CuGaTe$_{3}$Zn (Cm), temperature: 300, grain: 20, mass of: Te, mass: 79.0 / Boltzmann equation in the hybrid HSE06, with Te's mass set to 79 / average lattice thermal conductivity at 300 K from the Boltzmann transport equation (HSE06, mass of one element changed) 8.10 W/m-K / largest principal value of the HSE06 BTE lattice thermal conductivity tensor at 300 K after mass substitution on one element 9.05 W/m-K / lattice thermal conductivity along the least conductive direction at 300 K (BTE, HSE06, atomic mass of one element changed) 7.25 W/m-K / κ$_{L}$,max/κ$_{L}$,min at 300 K (HSE06 phonon BTE, mass of one element altered) 1.25 / isotopically pure κ$_{lat}$ at 300 K (orientational average, phonon BTE, HSE06, mass substitution on one element) 8.20 W/m-K / mean frequency-normalised phonon broadening at 300 K from HSE06 Boltzmann transport with one element's atomic mass artificially changed 1.70 %
CuO$_{3}$V (P-1) / r²SCAN+U / bulk elastic modulus 39 GPa
NdOSbZn (P4/nmm) / HSEsol (remark: 4f levels left out) / calculated band gap 0.80 eV
CuIrLa(101) surface (Imma) / r2SCAN (remark: perhaps lowered by a distortion) / specific surface energy 1.17 J m⁻²